Calculated properties

Q: What does HSE06 ΔSCF on r2SCAN+rVV10 geometries give for a surface O atom (bonded to 2 Si, and to Hf of the adsorbate; 1.5 Å below the adsorbate-free surface's top heavy atom; one of 2 alike) beside intact adsorbed HfCl4 on amorphous SiO2 with 4.1 Si-CH3 per nm² (coverage 0.69 per nm²) (remark: its lab check passed, but had no case like this; one small patch, and a learned potential made the glass; at best metastable, as a reacted form is lower)?
A: The core-level O 1s binding energy (from the vacuum level of the adsorbate-free surface, calibrated to one measured line) is 537.82 eV and the core-level O 1s binding-energy shift (relative to the substrate's own line) is 0.54 eV.